formula, case, theory, remark, result
C_N near the SiO₂/GaN polar-face interfaces, "3.9 Å into the GaN from interface 1, the Ga face, (0001), of GaN against SiO2", DFT-r2SCAN, one site in one model; shallow levels aren't counted, equilibrium trap charge state with the Fermi level at E_v of GaN 0.00 e; thermodynamically stable charge state at E_F = E_CBM in GaN -1 e
alpha-cristobalite SiO₂ (101) surface carrying 4.9 × 10¹⁴ single silanols/cm², "band of the Si-O stretch of OH bonded to Hf and Si (one mode per cell) at the reacting site after the step O-H* + HfCl4 → O-HfCl3* + HCl, 1.6 nm² cell", rev-vdW-DF2, "not checked against measurements; the product may have lower forms; less sure, as it couples to atoms that were held", per-cell infrared absorption intensity for light polarized normal to the surface 31 km/mol
surface reaction HCOOH_ads → CHOH_ads + O_ads on Mo(321) with 3.6 × 10¹⁴ cm⁻² of preadsorbed N(CH₃)₂, 1.11 nm² cell, harmonic transition-state theory on r²SCAN+rVV10//rev-vdW-DF2, the same calculation in rev-vdW-DF2 missed its lab check on clean surfaces' barriers, lg(k_fwd/s⁻¹) at 200 °C 7.8; lg(k_fwd/s⁻¹) at 300 °C 8.8; lg(k_fwd/s⁻¹) at 400 °C 9.5
the reaction WH2Cp2* + H* → WH2(Cp)* + CpH* on W(110), -, harmonic transition-state theory on rev-vdW-DF2, "this method missed its lab check on barriers; an adsorbate's ring lies on the surface, and has nearly left its metal; the saddle is only one stage's, and another may be higher; the barrier may be far too high, as the path may not begin at the reactant's lowest pose; DFT didn't follow the whole path", "log10 of the forward rate coefficient in s⁻¹ per surface site at 200 °C, for unit coverages of the reactants -3.0; log10 of the forward rate coefficient in s⁻¹ per surface site at 300 °C, for unit coverages of the reactants -0.2; log10 of the forward rate coefficient in s⁻¹ per surface site at 400 °C, for unit coverages of the reactants 1.7"
Mg_Ga defect near the interface between amorphous HfO₂ and the amorphous InGaZnO₄ beneath it, 3.1 Å into the amorphous InGaZnO4 from interface 1, HISS, one site in one model; includes a wider rearrangement of the stack; involves a charge at which the stack's own anions bond to each other; the same calculation in HSE06 missed its lab check, "E_t − E_v (+1/-1), a-InGaZnO₄ 1.94 eV"
decomposition of adsorbed SiHBr₃ to adsorbed SiBr₃ and adsorbed H on silicon-terminated HfSi(210) (indexed with b < c < a), -, r²SCAN+rVV10//rev-vdW-DF2, the same calculation in rev-vdW-DF2 missed its lab check; it probably has a faster way to split, reaction barrier measured from the adsorbed reactant 0.01 eV; energy of the activated complex relative to the reactant in the gas phase -2.05 eV
an extra Rh atom in amorphous GeSe2, "charge -1, Fermi level at mid-gap, mean over cells' lowest sites", r²SCAN+rVV10 on r²SCAN geometries, not checked against measurements; a learned potential made the glass; the guest binds to a flaw of the glass in some cells, dissolution energy relative to bulk Rh -0.62 eV; solution energy referenced to the isolated Rh atom -6.41 eV
AlP (F-43m) with Be on 6.25% of the Al sites (1.5×10²¹ cm⁻³), "periodic array of neutral dopants, at the undoped r2SCAN lattice, no spin-orbit coupling", TASK on r²SCAN geometries, not checked against measurements, "energy shift of the top of the valence band on doping, with the cores of the host atoms lined up 0.178 eV; retained spectral weight at the valence band maximum (VBM) 98 %; Be-projected weight of the valence-band edge 1.5 %; dopant-induced CB edge shift (host-core reference) 0.158 eV; retained spectral weight at the conduction band minimum (CBM) 100 %; projection of the CBM state onto Be 1.6 %"